First-principles data

compound & symmetry & case & method & remark & result \\
\hline
monoclinic AlMo$_{3}$W$_{2}$ & Pm & - & DFT (r2SCAN) & - & average DOS within approximately ±0.2 eV of the Fermi level 0.504 states/eV per atom \\
cubic AgAlCdSc & F-43m & - & DFT-LDA & - & average DOS within approximately ±0.2 eV of the Fermi level 0.369 states/eV per atom; mean Fermi velocity ⟨v$_{F}$⟩ 6.422 10⁵ m/s \\
Mo3Sb2 & R-3m & at 9 GPa & RPBE & - & average DOS within approximately ±0.2 eV of the Fermi level 0.760 states/eV per atom \\
cubic HgSnZn$_{2}$ & F-43m & - & WC & - & average DOS within approximately ±0.2 eV of the Fermi level 0.391 states/eV per atom; mean Fermi velocity ⟨v$_{F}$⟩ 11.29 10⁵ m/s \\
SrHf7 & Pmm2 & - & DFT (PBEsol) & - & average DOS within approximately ±0.2 eV of the Fermi level 0.863 states/eV per atom \\
rocksalt zirconium(III) nitride & Fm-3m & (001) biaxial strain, ε = -0.75% & DFT (PBE) & - & average DOS within approximately ±0.2 eV of the Fermi level 0.334 states/eV per atom; mean Fermi velocity ⟨v$_{F}$⟩ 10.11 10⁵ m/s; total energy per atom referenced to zero strain 2.577 meV/atom; average in-plane normal stress (+ tensile, − compressive) -4.614 GPa \\
rhombohedral Mn$_{3}$Ru$_{4}$ & R3 & at p = 10 GPa & DFT (r2SCAN) & doubtful & average DOS within approximately ±0.2 eV of the Fermi level 0.961 states/eV per atom; degree of spin polarisation around E$_{F}$ 17.82 %; maximum spin magnetic moment on a single atom 2.912 μB \\
monoclinic CoFe$_{2}$Ni$_{3}$Pd$_{2}$ & C2/m & (010) biaxial strain, ε = -0.8% & DFT (PBEsol) & - & average DOS within approximately ±0.2 eV of the Fermi level 0.739 states/eV per atom; degree of spin polarisation around E$_{F}$ -62.70 %; maximum spin magnetic moment on a single atom 2.927 μB; total energy per atom referenced to zero strain 2.331 meV/atom \\
trigonal GaSiTa & P3$_{2}$12 & - & DFT (r2SCAN) & - & average DOS within approximately ±0.2 eV of the Fermi level 0.353 states/eV per atom \\
L12 PdCu3 & Pm-3m & -1% biaxial strain in the (001) plane & DFT (PBEsol) & - & average DOS within approximately ±0.2 eV of the Fermi level 0.372 states/eV per atom; total energy per atom referenced to zero strain 1.477 meV/atom; average in-plane normal stress (+ tensile, − compressive) -1.845 GPa \\
tetragonal AlNb$_{2}$TaW$_{4}$ & P4/mmm & +3.6% biaxial strain parallel to (110), zero out-of-plane strain & SCAN & - & average DOS within approximately ±0.2 eV of the Fermi level 0.871 states/eV per atom \\
rhombohedral FeO$_{6}$RuSc$_{2}$ & R3 & - & DFT (PBE) & doubtful: the cells may be in different spin or electronic states, so their differences needn't come from the stated change & average DOS within approximately ±0.2 eV of the Fermi level 0.533 states/eV per atom; degree of spin polarisation around E$_{F}$ 60.38 % \\
tetragonal NiRuSi$_{4}$ & P4/mmm & - & DFT (r2SCAN) & - & average DOS within approximately ±0.2 eV of the Fermi level 0.347 states/eV per atom \\
orthorhombic AgMo & Cmmm & (100) biaxial strain, ε = +2% & DFT (PBE) & - & average DOS within approximately ±0.2 eV of the Fermi level 0.712 states/eV per atom; mean Fermi velocity ⟨v$_{F}$⟩ 5.469 10⁵ m/s; total energy per atom referenced to zero strain 1.698 meV/atom; average in-plane normal stress (+ tensile, − compressive) 0.916 GPa \\
tetragonal K$_{2}$NbS$_{6}$Ta & P4/mmm & - & DFT (PBEsol) & doubtful & average DOS within approximately ±0.2 eV of the Fermi level 0.331 states/eV per atom \\
tetragonal C$_{2}$HfNb & P4/mmm & - & DFT (r2SCAN) & - & average DOS within approximately ±0.2 eV of the Fermi level 0.284 states/eV per atom; mean Fermi velocity ⟨v$_{F}$⟩ 7.458 10⁵ m/s; G$_{Hill}$ 203.9 GPa; modulus of elasticity (Hill average) 493.0 GPa; c$_{11}$ 543.9 GPa; c$_{12}$ 170.4 GPa \\
Ge2Ga2S5 & P-3m1 & - & DFT-LDA & - & average DOS within approximately ±0.2 eV of the Fermi level 0.134 states/eV per atom; c$_{11}$ 78.82 GPa; c$_{12}$ 95.17 GPa; c$_{13}$ 29.87 GPa; c$_{33}$ 65.67 GPa; c$_{44}$ 2.71 GPa \\
tetragonal AlPSr & P4/nmm & same cell size and shape as SrSnP & DFT (PBEsol) & - & average DOS within approximately ±0.2 eV of the Fermi level 0.208 states/eV per atom \\
tetragonal CoLaPdSi$_{2}$ & I-4m2 & - & DFT (PBEsol) & - & average DOS within approximately ±0.2 eV of the Fermi level 0.604 states/eV per atom; degree of spin polarisation around E$_{F}$ -2.68 %; maximum spin magnetic moment on a single atom 0.946 μB \\
monoclinic Cr$_{3}$W$_{4}$ & C2/m & - & DFT (PBEsol) & - & average DOS within approximately ±0.2 eV of the Fermi level 0.669 states/eV per atom \\
rhombohedral HgSbSe$_{2}$ & R-3m & same cell size and shape as NaSbSe$_{2}$ & DFT (r2SCAN) & - & average DOS within approximately ±0.2 eV of the Fermi level 0.463 states/eV per atom; mean Fermi velocity ⟨v$_{F}$⟩ 7.175 10⁵ m/s \\
cubic CdPt$_{7}$ & Fm-3m & same cell size and shape as GaPt$_{7}$ & DFT (PBEsol) & doubtful & average DOS within approximately ±0.2 eV of the Fermi level 1.039 states/eV per atom \\
tetragonal BaS$_{6}$SnTi$_{2}$ & P4/mmm & at p = 0.5 GPa & DFT (r2SCAN) & doubtful & average DOS within approximately ±0.2 eV of the Fermi level 0.186 states/eV per atom \\
cubic HgNi & Pm-3m & - & rev-vdW-DF2 & - & average DOS within approximately ±0.2 eV of the Fermi level 0.600 states/eV per atom; mean Fermi velocity ⟨v$_{F}$⟩ 5.406 10⁵ m/s \\